DFT results

We ran DFT-LDA on monoclinic CdZn2Mg3O6 [Pm, no. 6] (remark: doubtful: it includes the strain energy of another functional's geometry) and found that its formation energy referenced to the Pm phases of MgZnO2 and MgCdO2 is 5.925 meV/atom.